First-principles data

BaAl2TiO6 in R-3 by r²SCAN => calculated VBM–CBM gap 3.8 eV
ordered HfCuSn0.5Si0.5As in P-4m2 by r2SCAN+SOC => calculated VBM–CBM gap 0.0 eV
TaTi2Se6 in C2/m by HSE06+D3(BJ) => calculated VBM–CBM gap 0.0 eV
C2I4O2Pt2 in C2/c by sX-LDA => calculated VBM–CBM gap 2.1 eV